First-principles data

According to r2SCAN, F_i in a supercell of a-HfO₂ between TiN(001) electrode slabs with an added 5.2 O per nm² (8.8 Å from the electrode's outer plane at interface 1, in the amorphous HfO2, 8.6×10¹³ per cm²) (remark: one site in one model) has a charge state at the electrode's Fermi level of -1 e, a number of Bader electrons that the electrode gains from the defect of -0.30, a Bader charge of the F atom of -0.77 e and a length of the F atom's shortest bond, to Hf of 2.05 Å.
According to r2SCAN-D4//ωB97X-D3(BJ), gaseous SFCl (name: chlorofluorosulfur) has an adiabatic ionization energy of 9.43 eV.